Computed values

We ran DFT (r2SCAN) on Li<sub>2</sub>AcPuO<sub>6</sub> (lithium actinium plutonium oxide) [R-3] and found that its net magnetic moment μ is 0.0 μ_B/atom. We ran DFT (r2SCAN) on BaGa(PO<sub>4</sub>)<sub>2</sub> [P-3] and found that its net magnetic moment μ is 0.1 μ_B/atom.